{"compound": "Fe2TlSe2", "space_group": "I4/mmm", "system": "(100) surface, 3.6 Å film", "method": "PBEsol+DMFT", "largest lasting moment of a d shell in the paramagnet [μB]": 2.661, "largest instantaneous moment of a d shell [μB]": 2.829}
{"compound": "La2FeGa10", "space_group": "Fmmm", "system": "Si substituting for Ga (site 2 of 4), 1 in 20", "method": "PBEsol+DMFT", "remark": "not the ground state", "largest lasting moment of a d shell in the paramagnet [μB]": 0.987, "largest instantaneous moment of a d shell [μB]": 1.867}
{"compound": "MoSi2O6", "space_group": "No. 15", "method": "PBEsol+DMFT", "largest lasting moment of a d shell in the paramagnet [μB]": 0.191, "largest instantaneous moment of a d shell [μB]": 1.609}
{"compound": "L12 PdCu3", "system": "Pd-site Ta (Ta_Pd), substituted fraction x = 1/8", "method": "PBEsol+DMFT", "largest lasting moment of a d shell in the paramagnet [μB]": 0.000, "largest instantaneous moment of a d shell [μB]": 0.580}